Calculated properties

VTaO4 (P2/c) was studied in DFT (PBEsol), where its lattice parameter a equals 4.609 angstrom, its unit cell dimension b equals 5.595 angstrom, its lattice parameter c equals 4.987 angstrom, its mass per unit volume equals 7.644 g cm⁻³, its avg. NN distance r_NN equals 1.951 angstrom and its lattice angle β of the conventional cell equals 91.13 °.

ordered Hf0.75Ti0.25Se2 (R-3m) was studied in HSE06+D3(BJ) (remark: doubtful: it includes the strain energy of another functional's geometry), where its formation energy from the elements equals -1.44 eV/atom.

NaBrF6 (R-3m) was studied in DFT (r2SCAN), where its volume per atom equals 15.1 Å3/atom.

HfZr3SiC2 (Cmcm) was studied in DFT (r2SCAN), where its formation energy from the elements equals -0.93 eV/atom.

ordered Sn0.25Si0.75O2 (C2) (biaxial ε_∥ = +1.5%, (001) plane) was studied in DFT (PBEsol), where its volume per atom equals 16.1 Å3/atom.

Cs3PoF (Pm-3m) was studied in DFT (LDA) (remark: without LO-TO splitting), where its top zone-centre optical mode equals 185 cm⁻¹.

Within DFT (r2SCAN), Zr3WN6 (Cmc2_1) is found to have a direction-averaged hole mass m_h (harmonic mean) of 1.646 m₀.

PtNi3Si2 (P-6m2) was studied in TM, where its volume per atom equals 11.7 Å3/atom.

C4H7I2NSe2 (Cc) was studied in hybrid DFT (HSE06), where its formation energy from the elements equals -0.10 eV/atom.

BeAg2SiS4 (C2) (ordered, space group C2) was studied in hybrid DFT (HSE06), where its calculated band gap equals 2.37 eV.

ZrNbAl6 (Amm2) was studied in PET-MAD-S 1.6 (machine-learned potential), where its lowest zone-center optical phonon frequency (negative if imaginary) equals 64.00 cm⁻¹.

Within MACE-MPA-0 (machine-learned potential), B1 ZnSe (remark: doubtful: it includes the strain energy of another functional's geometry) is found to have a ΔE (vs. R-3m phase) of 172.3 meV per atom.

CdGa2PbAs4 (I-42m) was studied in DFT (r2SCAN), where its bulk modulus B_0 equals 59 GPa.

YIn3N4 (Pm-3m) was studied in PET-OMAD-S (machine-learned potential), where its longitudinal wave velocity of the polycrystalline aggregate equals 6.143 km s⁻¹, its transverse sound velocity v_t of the polycrystalline aggregate equals 3.597 km s⁻¹ and its θ_D from elastic constants equals 503.5 K.

TaMoNiGa5 (Pmm2) was studied in SevenNet-l3i5 (machine-learned potential) (remark: without LO-TO splitting), where its top zone-centre optical mode equals 222 cm⁻¹.

Ti5Ga3 (Cmmm) was studied in hybrid DFT (HSE06), where its average DOS within approximately ±0.2 eV of the Fermi level equals 0.556 states/eV per atom.